Calculated properties

gaseous SnMe3(iPr), name: isopropyltrimethyltin
functional: binary-encounter-Bethe (BEB) theory on G0W0 levels//ωB97X-D3(BJ)
remark: not checked against measurements
electron energy at the peak of the ionisation cross section: 68 eV

gaseous Bi(SiH3)3, name: tris(silyl)bismuth
functional: binary-encounter-Bethe (BEB) theory on G0W0 levels//ωB97X-D3(BJ)
remark: not checked against measurements
electron energy at the peak of the ionisation cross section: 54 eV

gaseous GeMe2Br2, name: dibromodimethylgermane
functional: binary-encounter-Bethe (BEB) theory on G0W0 levels//ωB97X-D3(BJ)
remark: not checked against measurements
electron energy at the peak of the ionisation cross section: 64 eV

gaseous SiMeF3, name: trifluoro(methyl)silane
functional: binary-encounter-Bethe (BEB) theory on G0W0 levels//ωB97X-D3(BJ)
remark: not checked against measurements
electron energy at the peak of the ionisation cross section: 102 eV

gaseous GeH2Et, name: ethyldihydridogermanium
functional: binary-encounter-Bethe (BEB) theory on G0W0 levels//ωB97X-D3(BJ)
remark: not checked against measurements
electron energy at the peak of the ionisation cross section: 64 eV

gaseous PbH2, name: lead dihydride
functional: binary-encounter-Bethe (BEB) theory on G0W0 levels//ωB97X-D3(BJ)
remark: not checked against measurements; too low, as an outer core shell is left out
electron energy at the peak of the ionisation cross section: 47 eV

gaseous SiF4(PMe3), name: tetrafluoro(trimethylphosphine)silicon
functional: binary-encounter-Bethe (BEB) theory on G0W0 levels//ωB97X-D3(BJ)
remark: not checked against measurements
electron energy at the peak of the ionisation cross section: 90 eV

gaseous GaH(NMe2), name: (dimethylamido)hydridogallium
functional: binary-encounter-Bethe (BEB) theory on G0W0 levels//ωB97X-D3(BJ)
remark: not checked against measurements
electron energy at the peak of the ionisation cross section: 72 eV

gaseous Si(NMe2)(OMe)3, name: (dimethylamino)trimethoxysilane
functional: binary-encounter-Bethe (BEB) theory on G0W0 levels//ωB97X-D3(BJ)
remark: not checked against measurements
electron energy at the peak of the ionisation cross section: 80 eV

gaseous dmp, name: 3-dimethylaminopropyl radical
functional: binary-encounter-Bethe (BEB) theory on G0W0 levels//ωB97X-D3(BJ)
remark: not checked against measurements
electron energy at the peak of the ionisation cross section: 73 eV

gaseous AlF3(py), name: trifluoro(pyridine)aluminium
functional: binary-encounter-Bethe (BEB) theory on G0W0 levels//ωB97X-D3(BJ)
remark: not checked against measurements
electron energy at the peak of the ionisation cross section: 90 eV

gaseous CBr2, name: dibromomethylene
functional: binary-encounter-Bethe (BEB) theory on G0W0 levels//ωB97X-D3(BJ)
remark: not checked against measurements
electron energy at the peak of the ionisation cross section: 64 eV

gaseous P(OH)(OiPr)2, name: hydroxydiisopropoxyphosphine
functional: binary-encounter-Bethe (BEB) theory on G0W0 levels//ωB97X-D3(BJ)
remark: not checked against measurements
electron energy at the peak of the ionisation cross section: 78 eV

gaseous GeF(OH)3, name: fluorotrihydroxygermane
functional: binary-encounter-Bethe (BEB) theory on G0W0 levels//ωB97X-D3(BJ)
remark: not checked against measurements
electron energy at the peak of the ionisation cross section: 96 eV

gaseous Zn(allyl), name: (allyl)zinc
functional: binary-encounter-Bethe (BEB) theory on G0W0 levels//ωB97X-D3(BJ)
remark: not checked against measurements
electron energy at the peak of the ionisation cross section: 72 eV

gaseous SnH2I, name: dihydridoiodotin
functional: binary-encounter-Bethe (BEB) theory on G0W0 levels//ωB97X-D3(BJ)
remark: not checked against measurements
electron energy at the peak of the ionisation cross section: 50 eV

gaseous BCl2(NiPr2), name: dichloro(diisopropylamino)borane
functional: binary-encounter-Bethe (BEB) theory on G0W0 levels//ωB97X-D3(BJ)
remark: not checked against measurements
electron energy at the peak of the ionisation cross section: 72 eV

gaseous GeFBr3, name: tribromofluorogermane
functional: binary-encounter-Bethe (BEB) theory on G0W0 levels//ωB97X-D3(BJ)
remark: not checked against measurements
electron energy at the peak of the ionisation cross section: 68 eV

gaseous TeHCl, name: chlorohydridotellurium
functional: binary-encounter-Bethe (BEB) theory on G0W0 levels//ωB97X-D3(BJ)
remark: not checked against measurements
electron energy at the peak of the ionisation cross section: 58 eV

gaseous SiMe3(O2CH), name: (formato)trimethylsilane
functional: binary-encounter-Bethe (BEB) theory on G0W0 levels//ωB97X-D3(BJ)
remark: not checked against measurements
electron energy at the peak of the ionisation cross section: 78 eV

gaseous BHI2, name: diiodoborane
functional: binary-encounter-Bethe (BEB) theory on G0W0 levels//ωB97X-D3(BJ)
remark: not checked against measurements
electron energy at the peak of the ionisation cross section: 55 eV

gaseous GeCl2(SMe2), name: dichloro(dimethyl sulfide)germanium
functional: binary-encounter-Bethe (BEB) theory on G0W0 levels//ωB97X-D3(BJ)
remark: not checked against measurements
electron energy at the peak of the ionisation cross section: 64 eV

gaseous SbEt2, name: diethylantimony
functional: binary-encounter-Bethe (BEB) theory on G0W0 levels//ωB97X-D3(BJ)
remark: not checked against measurements
electron energy at the peak of the ionisation cross section: 64 eV

gaseous BH3(NH3), name: amminetrihydridoboron
functional: binary-encounter-Bethe (BEB) theory on G0W0 levels//ωB97X-D3(BJ)
remark: not checked against measurements
electron energy at the peak of the ionisation cross section: 68 eV